Computed values

With DFT-r2SCAN, we obtain for CuCr$_5$Se$_8$ (F$\bar{4}$3m, cubic) an electronic DOS in a window of about ±0.4 eV centered on the Fermi energy of 0.278 states/eV per atom, an electron spin polarization in an energy window around E$_F$ of 89.14 % and a maximum local spin moment of 3.575 μ_B.
With optPBE-vdW, we obtain for MnPtBi$_2$O$_8$ (Cmmm, orthorhombic) an electronic DOS in a window of about ±0.4 eV centered on the Fermi energy of 0.331 states/eV per atom, an electron spin polarization in an energy window around E$_F$ of 2.37 % and a maximum local spin moment of 2.669 μ_B.
With HSEsol, we obtain for Zr4V5 (I4/mmm) (spins alternating (001) planes) an electronic DOS in a window of about ±0.4 eV centered on the Fermi energy of 0.796 states/eV per atom.
With DFT-PBEsol, we obtain for PuOs$_2$ (P6$_3$/mmc, hexagonal) an electronic DOS in a window of about ±0.4 eV centered on the Fermi energy of 2.175 states/eV per atom, an electron spin polarization in an energy window around E$_F$ of 57.25 % and a maximum local spin moment of 4.521 μ_B.
With DFT-r2SCAN, we obtain for copper cadmium tin sulphide (Aem2, orthorhombic) an electronic DOS in a window of about ±0.4 eV centered on the Fermi energy of 0.223 states/eV per atom.
Calculations on silicon ditelluride (Pa$\bar{3}$, cubic) (+1.6% axial strain along [111] at fixed cross-section) with r²SCAN+rVV10 yield an electronic DOS in a window of about ±0.4 eV centered on the Fermi energy of 0.570 states/eV per atom.
Calculations on Hf$_5$PbSe$_8$ (C2/m, monoclinic) (+2% biaxial strain parallel to (100)) with r²SCAN+rVV10 yield an electronic DOS in a window of about ±0.4 eV centered on the Fermi energy of 0.465 states/eV per atom, an E$_{strain}$ of 7.580 meV atom⁻¹ and an average of the two in-plane principal stresses (tension taken as positive) of 2.500 GPa.
Calculations on Nb$_6$Co$_7$ μ phase with PBEsol+SOC yield an electronic DOS in a window of about ±0.4 eV centered on the Fermi energy of 1.391 states/eV per atom, a maximum local spin moment of 0.987 μ_B and a maximum magnitude of the site-projected orbital moment of 0.100 μ_B.
With DFT-PBEsol, we obtain for RuIrNi$_3$Al$_5$ (P1, triclinic) an electronic DOS in a window of about ±0.4 eV centered on the Fermi energy of 0.541 states/eV per atom.
Calculations on YNiS3 (Pnma) (-1% biaxial strain in the (001) plane) with SOGGA yield an electronic DOS in a window of about ±0.4 eV centered on the Fermi energy of 0.483 states/eV per atom.
Calculations on Pt$_3$Ir$_2$CuAl$_6$ (Cmmm, orthorhombic) with DFT-PBEsol yield an electronic DOS in a window of about ±0.4 eV centered on the Fermi energy of 0.262 states/eV per atom.
Calculations on Pt$_3$Ti$_2$CuAl$_6$ (Cmmm, orthorhombic) with LAK yield an electronic DOS in a window of about ±0.4 eV centered on the Fermi energy of 0.439 states/eV per atom.
With SCAN+rVV10, we obtain for TaSn$_2$Pt$_2$Se$_{10}$ (P$\bar{3}$m1, trigonal) an electronic DOS in a window of about ±0.4 eV centered on the Fermi energy of 0.195 states/eV per atom.
With DFT-HSE06, we obtain for Sc2CrAuC (Cmmm) (spins up-up-down) an electronic DOS in a window of about ±0.4 eV centered on the Fermi energy of 0.290 states/eV per atom, an electron spin polarization in an energy window around E$_F$ of 2.81 % and a maximum local spin moment of 2.359 μ_B.
With rSCAN, we obtain for Al$_3$B$_3$N$_4$As$_2$ (P3m1, trigonal) (-1.5% biaxial strain parallel to (0001)) an electronic DOS in a window of about ±0.4 eV centered on the Fermi energy of 0.093 states/eV per atom.
With DFT-r2SCAN, we obtain for Si$_2$CGe (Cmm2, orthorhombic) (+2% uniaxial deformation along [001]) an electronic DOS in a window of about ±0.4 eV centered on the Fermi energy of 0.045 states/eV per atom, an E$_{strain}$ of 3.370 meV atom⁻¹ and a σ$_{uniaxial}$ (tensile > 0) of 3.674 GPa.
Calculations on ZrSn3Se8 (Cm) with DFT (LDA) yield an electronic DOS in a window of about ±0.4 eV centered on the Fermi energy of 0.306 states/eV per atom.
Calculations on MnGeTe$_3$ (R$\bar{3}$, rhombohedral) (spin-restricted) with DFT (LDA) yield an electronic DOS in a window of about ±0.4 eV centered on the Fermi energy of 1.264 states/eV per atom.
Calculations on ZrWSn2S8 (C2/m) with DFT-PBEsol yield an electronic DOS in a window of about ±0.4 eV centered on the Fermi energy of 0.382 states/eV per atom.
With revTPSS, we obtain for FeCoAl$_4$O$_8$ (F$\bar{4}$3m, cubic) (remark: not the ground state) an electronic DOS in a window of about ±0.4 eV centered on the Fermi energy of 0.252 states/eV per atom, an electron spin polarization in an energy window around E$_F$ of -100 % and a maximum local spin moment of 3.496 μ_B.
With DFT-r2SCAN, we obtain for VPt$_2$ (I4$_1$/amd, tetragonal) (lattice parameters set to MnPt$_2$ values) an electronic DOS in a window of about ±0.4 eV centered on the Fermi energy of 0.895 states/eV per atom.
With revTPSS, we obtain for Y$_3$InN$_2$ (P6$_3$/mmc, hexagonal) (P = 16 GPa) an electronic DOS in a window of about ±0.4 eV centered on the Fermi energy of 0.399 states/eV per atom.
Calculations on Au$_8$In$_2$Bi (P$\bar{1}$, triclinic) (+1.6% biaxial strain parallel to (100)) with LAK yield an electronic DOS in a window of about ±0.4 eV centered on the Fermi energy of 0.306 states/eV per atom.
With SCAN, we obtain for SrRh2SiGe (Cm) an electronic DOS in a window of about ±0.4 eV centered on the Fermi energy of 0.306 states/eV per atom.